* Hf₃Al₄C₆ in R-3m: r2SCAN V/N 11.9 Å³/atom
* marcasite-type NiSe₂ in Pnnm, (100) face, top layer half a plane of Ni, then Se: r2SCAN scalar surface stress ½ Tr f (positive if tensile) 0.3 N/m
* GaSb, substitutional C on the Sb site (C_Sb), in the growth that favours it most: r²SCAN+rVV10 with HSE06 band edges charge-state 0 formation energy (EF at the VB maximum) 2.38 eV, charge-state -1 formation energy (EF at the VB maximum) 2.40 eV
* 2H-MoS₂ in P6₃/mmc, substitutional Pd on the Mo site (Pd_Mo): r²SCAN+rVV10 with HSE06 band edges charge-state transition level (0/+) referenced to the VBM 0.11 eV, charge-state transition level (0/+) under the CBM 1.36 eV, charge-state transition level (-/0) referenced to the VBM 0.68 eV, charge-state transition level (-/0) under the CBM 0.80 eV, charge-state transition level (2-/-) referenced to the VBM 1.31 eV, charge-state transition level (2-/-) under the CBM 0.16 eV
* TiW₄B₆ in Cmmm, (110) face, top layer W, then B and B and, on the other side, top layer B, then W, B and Ti: r2SCAN average surface energy of the two slab faces 3.52 J/m², average isotropic surface stress (positive = tensile) 4.8 N/m
* YInO₃ in P6₃cm, substitutional Cl on the O site (Cl_O), site 6c at 0.36 0 0.44, in the growth that favours it most: r²SCAN with HSE06 band edges charge-state +1 formation energy (EF at the VB maximum) -1.22 eV, charge-state 0 formation energy (EF at the VB maximum) 2.31 eV
* BiO(IO₃) in Pca2₁: r²SCAN+rVV10 monolayer electron affinity χ 3.15 eV, single-layer thickness (outermost atoms, center to center) 9.21 Å, interlayer d-spacing of the bulk 11.02 Å, nearest atom-pair distance across the interlayer gap 2.75 Å
* ordered SrSe₀.₇₅S₀.₂₅ in R-3m, small electron polaron: r²SCAN+rVV10 (remark: no self-trapped carrier was found) stabilisation energy of the self-trapped state 0.00 eV
* YAl₃N₄ in Cm, neutral vacant Y site (Va_Y), Y-rich: r2SCAN formation energy of the unrelaxed defect 8.68 eV, change in net magnetic moment 1 μB
* CaAl2Si2-type BaMg₂As₂, substitutional K on the Ba site (K_Ba): r²SCAN+rVV10 with HSE06 band edges charge-state transition level (-/0) referenced to the VBM 0.04 eV, charge-state transition level (-/0) under the CBM 1.63 eV
* LiZn(CO₃)(OH) in Pmn2₁, vacant Li site (Va_Li): r²SCAN with HSE06 band edges (remark: further charges may be stable) PL band width W(300 K) for electron capture by the 0 state 0.89 eV
* RbCrO₃Cl in P2₁/c, (10-1) face, top layer Cl, then half a plane of O and CrO, from the bulk band edges: r2SCAN E_vac − E_VBM 7.93 eV
* Zn₄P₆N₁₂S in I-43m, vacant N site (Va_N), in equilibrium with the phases into which the crystal would decompose: r²SCAN with HSE06 band edges (remark: further charges may be stable) charge-state +3 formation energy (EF at the VB maximum) -0.64 eV, charge-state +1 formation energy (EF at the VB maximum) 0.04 eV, charge-state 0 formation energy (EF at the VB maximum) 3.14 eV, charge-state -1 formation energy (EF at the VB maximum) 6.19 eV, charge-state -2 formation energy (EF at the VB maximum) 11.63 eV, charge-state -3 formation energy (EF at the VB maximum) 17.39 eV
* ordered Mg₀.₅Hg₀.₂₅Zn₀.₂₅Se in I-42m, vacant Mg site (Va_Mg), in the growth that favours it most: r²SCAN+rVV10 with HSE06 band edges charge-state -2 formation energy (EF at the VB maximum) 3.98 eV
* Ca₂(Se₂O₅)(SeO₃) in P-1, substitutional S on the O site (S_O), site 2i at 0.25 0.07 0.96: DD-RSH-CAM charge-state transition level (2+/4+) referenced to the VBM 2.03 eV, charge-state transition level (2+/4+) under the CBM 4.67 eV, charge-state transition level (0/2+) referenced to the VBM 2.45 eV, charge-state transition level (0/2+) under the CBM 4.25 eV
* ordered Mg₀.₅Cd₀.₅Te in Pmc2₁, (100) face, top layer MgTe, then CdTe, from the bulk band edges: HSE06 E_vac − E_VBM 6.00 eV
* AlTaO₄ in I4₁md, Ta self-interstitial (Taᵢ): HSE06 charge-state transition level (4+/5+) referenced to the VBM 3.20 eV, charge-state transition level (4+/5+) under the CBM 1.07 eV, charge-state transition level (+/2+) referenced to the VBM 3.54 eV, charge-state transition level (+/2+) under the CBM 0.74 eV, charge-state transition level (0/+) referenced to the VBM 3.92 eV, charge-state transition level (0/+) under the CBM 0.35 eV
* SrSn₃S₄ in Pm, substitutional In on the Sn site (In_Sn), site 1b at 0.72 0.5 0.24, in the growth that favours it most: r²SCAN+rVV10 with HSE06 band edges (remark: further charges may be stable) charge-state +1 formation energy (EF at the VB maximum) 0.61 eV, charge-state 0 formation energy (EF at the VB maximum) 0.71 eV, charge-state -1 formation energy (EF at the VB maximum) 0.82 eV
* chalcopyrite ZnGeP₂, substitutional Sb on the Ge site (Sb_Ge), in the growth that favours it most: r²SCAN with HSE06 band edges charge-state +1 formation energy (EF at the VB maximum) 0.36 eV, charge-state 0 formation energy (EF at the VB maximum) 1.79 eV, charge-state -1 formation energy (EF at the VB maximum) 3.50 eV
* alpha-V₂O₅ in Pmmn, substitutional C on the O site (C_O), site 2a at 0.25 0.25 1.01: r²SCAN+rVV10 with HSE06 band edges (remark: further charges may be stable) charge-state transition level (3+/4+) referenced to the VBM 1.68 eV, charge-state transition level (3+/4+) under the CBM 1.59 eV
* Sn₂As₂Se₅ in P-3m1: HSE06 calculated bandgap in the monolayer limit 0.37 eV
* FeSnF4 in P-1, (101) surface, ending in half a plane of Fe over F: r²SCAN+U scalar surface stress ½ Tr f (positive if tensile) -0.5 N/m
* MnSiO3 in Pbcn, (110) surface, ending in O over Mn, from the bulk band edges: r²SCAN+U conduction band minimum below the vacuum level 3.08 eV
* ZnAsF₅ in C2/c, F self-interstitial (Fᵢ): r²SCAN with HSE06 band edges charge-state transition level (-/+) referenced to the VBM 2.97 eV, charge-state transition level (-/+) under the CBM 3.56 eV
* UAs2 in P4/nmm, (101) surface, ending in As over As and U: r2SCAN scalar surface stress ½ Tr f (positive if tensile) 0.8 N/m
* Ba₂Cd(BO₃)₂ in C2/m, (20-1) face, top layer O, then B, from the bulk band edges: r2SCAN conduction band minimum below the vacuum level 1.64 eV
* BaAl2Ge2 in Pnma, (101) surface, ending in Ge over Al and Ge: r2SCAN E_vac − EF 4.07 eV
* NdPS in Pnma, N on S's site, site 4c at 0.01 0.25 0.32, in the growth that favours it most: r²SCAN with HSE06 band edges (remark: further charges may be stable) formation energy (EF = Eg/2) 2.52 eV
* wurtzite-derived BeSiN₂, substitutional C on the N site (C_N), site 4a at 0.08 0.62 0.37: r²SCAN with HSE06 band edges PL band width W(300 K) for electron capture by the 0 state 0.70 eV
* hexagonal VSi₂, In as a dilute alloying solute: r2SCAN (remark: it replaces Si) solution energy at the solubility limit 2.14 eV, volume change 10.5 Å³ per solute atom
* wolframite-type InVO₄, substitutional Mg on the In site (Mg_In), in the growth that favours it most: r²SCAN with HSE06 band edges (remark: further charges may be stable) charge-state +1 formation energy (EF at the VB maximum) 1.50 eV, charge-state -1 formation energy (EF at the VB maximum) 2.56 eV
* LaCuTeS in P21/c, N on S's site, in the growth that favours it most: r²SCAN with HSE06 band edges charge-state 0 formation energy (EF at the VB maximum) 2.73 eV, charge-state -1 formation energy (EF at the VB maximum) 2.74 eV